monoclinic ScAgBaTe3 [P2_1/m, no. 11] | r2SCAN+rVV10 | 1D u_rms(Ag) at 0 K: 0.048 Å | 1D u_rms(Ba) at 0 K: 0.042 Å | 1D u_rms(Sc) at 0 K: 0.051 Å | 1D u_rms(Te) at 0 K: 0.040 Å
rhombohedral Al2V5C3 [R-3m, no. 166] | DFT-r2SCAN | rms vibrational amplitude of vanadium in the c direction at 298 K: 0.051 Å | root-mean-square displacement of vanadium perpendicular to the c axis at 298 K: 0.051 Å | rms vibrational amplitude of aluminum in the c direction at 298 K: 0.060 Å | root-mean-square displacement of aluminum perpendicular to the c axis at 298 K: 0.076 Å | rms vibrational amplitude of carbon in the c direction at 298 K: 0.061 Å | root-mean-square displacement of carbon perpendicular to the c axis at 298 K: 0.056 Å